Calculated properties

Formula & Symmetry & System & Method & Strain normal to the (0001) plane [%] \\
\hline
titanium molybdenum sulfide TiMoS4 & P-6m2 & +1.5% equibiaxial strain in (0001) & r2SCAN+D3(BJ) & -0.538 \\
Li2AgHF2 & P-3m1 & -1.5% biaxial strain in the (0001) plane & DFT (PBEsol) & 0.750 \\
indium gallium aluminum arsenide In4GaAlAs6 & P3m1 & +0.8% equibiaxial strain in (0001) & DFT (LDA) & -0.470 \\
AlBN2 & P3m1 & -0.8% equibiaxial strain in (0001) & DFT (PBEsol) & 0.283 \\
AlB2-type holmium diboride & - & +1% equibiaxial strain in (0001) & DFT (PBE) & -0.398 \\
PtNiCu3 & R3m & +1% biaxial strain in the (0001) plane & DFT (PBEsol) & -0.735 \\
wurtzite indium antimonide & - & -2% equibiaxial strain in (0001) & DFT (r2SCAN) & 0.953 \\
Mo2N (dimolybdenum nitride) & R-3m & -0.75% equibiaxial strain in (0001) & DFT (PBE) & 0.640 \\
vanadium tungsten niobium sulfide VW2NbS8 & P3m1 & +2.25% equibiaxial strain in (0001) & PBE+D3(BJ) & -0.633 \\
W3MoS8 & P-6m2 & +2.4% biaxial strain in the (0001) plane & PBE+D3(BJ) & -0.762 \\
HfSnS2Se2 & P3m1 & -4.5% biaxial strain in the (0001) plane & PBE+D3(BJ) & 2.157 \\
beryllium zinc sulfide BeZnS2 & P3m1 & +1.5% equibiaxial strain in (0001) & DFT (PBE) & -0.664 \\
magnesium zinc oxide MgZnO2 & P3m1 & -1% equibiaxial strain in (0001) & DFT (LDA) & 1.141 \\
zinc cadmium selenide ZnCdSe2 & P3m1 & +1.2% equibiaxial strain in (0001) & DFT (PBE) & -0.808 \\
lithium vanadium fluoride LiVF3 & R-3 & -4.5% equibiaxial strain in (0001) & DFT (PBEsol) & 3.274 \\
iron platinum arsenide FePtAs & P-62m & -2.4% equibiaxial strain in (0001) & DFT (PBE) & 4.365 \\
AlGaP2 & P3m1 & -1% biaxial strain in the (0001) plane & DFT (PBE) & 0.440 \\
Si2GeSn & P3m1 & -3% equibiaxial strain in (0001) & DFT (PBE) & 1.092 \\
mercury zinc sulfide HgZnS2 & P3m1 & -3.6% equibiaxial strain in (0001) & DFT (PBEsol) & 2.746 \\
LiCd5O3F5 & R3m & -0.5% equibiaxial strain in (0001) & DFT (PBEsol) & 0.566 \\
MgCo6Ge3Si3 & P-6m2 & +2.4% equibiaxial strain in (0001) & DFT (PBE) & -0.875 \\
HfWTi3C5 & R3m & -0.5% biaxial strain in the (0001) plane & DFT (PBE) & 0.299 \\
V2O3 (vanadium sesquioxide) & R-3m & +1.6% equibiaxial strain in (0001) & DFT (PBEsol) & -3.615 \\
TiAs (titanium arsenide) & P63/mmc & -1% equibiaxial strain in (0001) & DFT (PBE) & 0.932 \\
SnSSe & P3m1 & -2.4% biaxial strain in the (0001) plane & r2SCAN+D3(BJ) & 1.802 \\
SbInNi2O6 & R3 & +1% equibiaxial strain in (0001) & DFT (PBEsol) & -1.142 \\
zirconium tungsten tin sulfide ZrWSn2S4 & P-6m2 & +2.25% equibiaxial strain in (0001) & rev-vdW-DF2 & -1.066 \\
In2CTe & R3m & -1% equibiaxial strain in (0001) & DFT (PBE) & 0.497 \\
Si2CGe & P3m1 & -0.5% equibiaxial strain in (0001) & DFT (PBEsol) & 0.295 \\
TaNb3Co8 intermetallic & R3m & +1.5% equibiaxial strain in (0001) & DFT (PBEsol) & -0.988 \\
TiPtSe2Te2 & P3m1 & +1.5% biaxial strain in the (0001) plane & PBE+D3(BJ) & -1.508 \\
CuPt-ordered In2SbAs & - & -1.2% equibiaxial strain in (0001) & DFT (PBEsol) & 0.758 \\